{"compound": "Si2C", "space_group": "I41/amd", "method": "Tersoff (force field)", "volume [Å3/atom]": 13}